Calculated properties

| crystal | space group | system | functional | remark | result |
|---|---|---|---|---|---|
| Sr-Pd-In compound SrPdIn2 | Cmcm, no. 63 | manganese dissolved at low concentration | r²SCAN | it replaces In; with a chemical potential of -0.63 eV for the replaced atom | heat of solution from its element 0.22 eV |
| tetragonal yttrium oxyfluoride | - | neutral V_Y center, Y-rich growth conditions | r²SCAN | - | formation energy 13.20 eV |
| Ga2SiSe | I-42d, no. 122 | Si_Se center | r2SCAN with HSE06 band edges | - | unpaired electrons (charge -1) 1; unpaired electrons (charge -2) 0.00 |
| omega-phase titanium | - | - | r²SCAN | - | nearest neighbours (Ti–Ti) 2.66 Å |
| cobalt nickel silicide (CoNi3Si8) | Pm-3m, no. 221 | tantalum dissolved at low concentration | r²SCAN | it replaces Si | heat of solution at saturation 1.99 eV; change of volume 9.5 Å³ per solute atom; strongest binding with a neighbouring vacancy -0.03 eV |
| Rh2GeSb | Pmc2_1, no. 26 | (011) slab, Sb-terminated, with RhSb beneath and, on the other side, Ge-terminated, with Rh2Ge beneath | r²SCAN | - | mean surface energy 1.45 J/m²; mean tensile surface stress averaged over directions 2.6 N/m |
| SrCo2(PO4)2 | P-1, no. 2 | (001) slab, O-terminated, with Co beneath, from the bulk band edges | r2SCAN+U | - | electron affinity 4.20 eV |
| barium selenide (Ba4Se3) | R-3m, no. 166 | - | r2SCAN+rVV10 | - | nearest neighbours (Ba–Se) 3.25 Å |
| SrLaMgTaO6 | Pc, no. 7 | V_La center, growth conditions most conducive to defect formation | r2SCAN with HSE06 band edges | - | formation energy with Fermi level at valence band top (charge -3) 8.88 eV |
| calcium lanthanum aluminum oxide (CaLaAl3O7) | Cmm2, no. 35 | (100) slab, terminated by half a layer of O, with AlO beneath, from the bulk band edges | HSE06 | - | ionization potential 7.32 eV |
| Ag3Sn0.25Sb0.75 | Pmmn, no. 59 | statistically disordered mixed crystal | r²SCAN | - | mixing energy 0.1 meV/atom; interaction parameter 0.001 eV per shared site; density 9.56 g/cm³; volume above Vegard's law 0.0 % |
| CeMg2Ni9 | R-3m | (10-11) surface, ending in Ni over Mg | r²SCAN | - | work function 3.88 eV |